Simulation summary

r²SCAN gives tetragonal Mg2PtZn in No. 119 a total DOS at the Fermi energy calculated with SOC of 0.24 per eV per atom and a cohesive energy E_c including the spin-orbit interaction of 3.04 eV/atom.
r²SCAN gives monoclinic AgGaO8S2 in No. 12 a CBM effective mass of 0.49 mₑ.
r²SCAN predicts that orthorhombic CoNbNiPt in No. 47 has a shear modulus of elasticity of 112 GPa, an elastic modulus of 287 GPa, a negative ratio of transverse to axial strain of 0.29, a crystal density of 12.7 g cm⁻³, a bulk modulus under hydrostatic loading of 223 GPa and an A^U of 0.39.
r²SCAN predicts that tetragonal AgAl3Cu4La2 in No. 115 has a nearest-neighbour bond length d(Cu–Al) of 2.45 Å, a nearest-neighbour bond length d(Cu–Ag) of 2.57 Å and a nearest-neighbour bond length d(La–Cu) of 3.27 Å.
r²SCAN gives Ba2PtAu in P21/m a C44 of 21.4 GPa, a C55 of 16.0 GPa, a C66 of 18.8 GPa, a C15 of 1.0 GPa, a C25 of -1.7 GPa and a C35 of -2.2 GPa.
r2SCAN+rVV10 predicts that La3N2 in P-3m1 has an electron population outside the atomic regions per formula unit of 0.16.
HSE06 gives triclinic FeLi3O5Rh in No. 2 a calculated bandgap energy of 1.75 eV.
r2SCAN+rVV10 gives monoclinic Cl6H4NSb in No. 15 a Sb 5p PDOS per atom integrated over occupied states of 1.4, an occupied Sb 5p band center relative to the valence band maximum of -3.95 eV, a Cl 3p PDOS per atom integrated over occupied states of 5.4 and an occupied Cl 3p band center relative to the valence band maximum of -1.38 eV.
r²SCAN predicts that La6MgIn5 in Cmmm has an average atomic basin volume of lanthanum from Bader analysis of 27.1 Å3, an average atomic basin volume of magnesium from Bader analysis of 24.0 Å3 and an average atomic basin volume of indium from Bader analysis of 37.3 Å3.
r²SCAN predicts that tetragonal Ga3La2SiZn4 in No. 115 has a lightness in the CIE L*a*b* color space of 81, an a* of 0.00, a CIELAB b* of 1 and a C* (CIELAB color) of 1.
r²SCAN gives monoclinic Ba2Cu4Zn5 in No. 12 a lightness in the CIE L*a*b* color space of 85, an a* of 0.00, a CIELAB b* of 8 and a C* (CIELAB color) of 8.
HSE06 gives FrBrCl2 in R-3m a calculated minimum direct band gap of 3.89 eV, a calculated energy gap including spin-orbit interaction of 3.59 eV and a calculated spin-orbit-corrected direct band-gap energy of 3.84 eV.
r2SCAN+rVV10 gives orthorhombic Sc2Se2Te in No. 71 a principal EFG component V_zz at the Se site of 1.68 ×10²¹ V/m² and an electric field gradient asymmetry η at the selenium nucleus of 0.26.
r²SCAN gives Zr4SnN3 in P63/mmc a small-sphere absorption in water over the 400–700 nm range of 20 μm²/μm³ and a small-sphere absorption in water over the 700–1350 nm range of 4.0 μm²/μm³.
HSE06 predicts that Na2Ca2US6 in C2/m has a calculated minimum direct band gap of 2.42 eV, a calculated energy gap including spin-orbit interaction of 2.24 eV and a calculated spin-orbit-corrected direct band-gap energy of 2.26 eV.
r²SCAN predicts that tetragonal GaIr2Ni5Si2 in No. 127 has a (ρλ)_max (worst transport axis) of 28.7 ×10⁻¹⁶ Ω m² and a transport spin polarisation of -5 %.